Simulation summary

We ran r2SCAN with HSE06 band edges on Dy vacancy in monoclinic Dy2O3 (space group C2/m) (site 4i at 0.19 0 0.14) and found that its number of unpaired non-4f electrons (q = -2) is 1 and its number of unpaired non-4f electrons (q = -3) is 0.00.
When a Na-on-Pr antisite (Na_Pr) in NaPrSe2O8 (space group P-1, no. 2) is calculated with r2SCAN with HSE06 band edges (remark: further charges may be stable), the number of unpaired non-4f electrons (q = -1) is 1 and the number of unpaired non-4f electrons (q = -2) is 0.00.
When a Nd-on-Ca substitution (Nd_Ca) in β-C2S (space group P21/c, no. 14) (site 4e at 0.02 0.0 0.3) is calculated with r2SCAN with HSE06 band edges, the number of unpaired non-4f electrons (q = +1) is 0.00, the number of unpaired non-4f electrons (q = 0) is 1 and the number of unpaired non-4f electrons (q = -1) is 0.00.
When Pr on Pb's site in PbAs2O6 (space group P-31m) is calculated with r2SCAN with HSE06 band edges, the number of unpaired non-4f electrons (q = +1) is 0.00, the number of unpaired non-4f electrons (q = 0) is 1 and the number of unpaired non-4f electrons (q = -1) is 0.00.
When a Sm atom occupying an Ag lattice site in orthorhombic CuAgS (space group Pnma) is calculated with r2SCAN with HSE06 band edges (remark: further charges may be stable), the number of unpaired non-4f electrons (q = +2) is 0.00, the number of unpaired non-4f electrons (q = +1) is 1 and the number of unpaired non-4f electrons (q = 0) is 0.00.
When a Dy-on-Mg substitution (Dy_Mg) in MoMg3N4 (space group Pmn21, no. 31) (site 2a at 0 0.16 0) is calculated with r2SCAN with HSE06 band edges (remark: further charges may be stable), the number of unpaired non-4f electrons (q = +1) is 0.00 and the number of unpaired non-4f electrons (q = 0) is 1.
We ran r2SCAN with HSE06 band edges on Tb at the Cu position in CuSi2P3 (space group Cc, monoclinic) (remark: further charges may be stable) and found that its number of unpaired non-4f electrons (q = +2) is 0.00 and its number of unpaired non-4f electrons (q = +1) is 1.
We ran r2SCAN with HSE06 band edges on Nd on Li's site in Li2HfO3 (space group C2/c) (site 4e at 0 0.24 0.25) and found that its number of unpaired non-4f electrons (q = +2) is 0.00, its number of unpaired non-4f electrons (q = +1) is 1, its number of unpaired non-4f electrons (q = 0) is 0.00 and its number of unpaired non-4f electrons (q = -3) is 1.
When a Gd-on-Mg substitution (Gd_Mg) in wolframite-type magnesium molybdate (space group P2/c, no. 13) is calculated with r2SCAN with HSE06 band edges (remark: further charges may be stable), the number of unpaired non-4f electrons (q = +1) is 0.00 and the number of unpaired non-4f electrons (q = 0) is 1.
When a Nd atom occupying a Sn lattice site in Sn7TiO16 (space group Immm) (site 4i at 0 0 0.25) is calculated with r2SCAN with HSE06 band edges (remark: further charges may be stable), the number of unpaired non-4f electrons (q = 0) is 1 and the number of unpaired non-4f electrons (q = -1) is 0.00.
When a Tm atom occupying a Ga lattice site in alpha-Ga2O3 (space group R-3c, no. 167) is calculated with r2SCAN with HSE06 band edges, the number of unpaired non-4f electrons (q = +1) is 1 and the number of unpaired non-4f electrons (q = 0) is 0.00.
When Tb on Cd's site in CdSiAsP (space group Cc) is calculated with r2SCAN with HSE06 band edges, the number of unpaired non-4f electrons (q = +1) is 0.00 and the number of unpaired non-4f electrons (q = 0) is 1.
We ran r2SCAN with HSE06 band edges on Pm on Ba's site in BaTi2O5 (space group Pnma) (remark: further charges may be stable) and found that its number of unpaired non-4f electrons (q = +1) is 0.00 and its number of unpaired non-4f electrons (q = 0) is 1.
We ran r2SCAN with HSE06 band edges on Mg on Dy's site in Dy(IO3)3 (space group P21/c) (remark: further charges may be stable) and found that its number of unpaired non-4f electrons (q = 0) is 1 and its number of unpaired non-4f electrons (q = -1) is 0.00.
We ran r2SCAN with HSE06 band edges on a Gd-on-Bi substitution (Gd_Bi) in ScBiO4 (space group Cmmm, no. 65) and found that its number of unpaired non-4f electrons (q = 0) is 0.00, its number of unpaired non-4f electrons (q = -1) is 1 and its number of unpaired non-4f electrons (q = -2) is 0.00.
When a Ho-on-Ba substitution (Ho_Ba) in Ti4Ba2O9F2 (space group C2/m, no. 12) is calculated with r2SCAN with HSE06 band edges (remark: further charges may be stable), the number of unpaired non-4f electrons (q = +1) is 0.00 and the number of unpaired non-4f electrons (q = 0) is 1.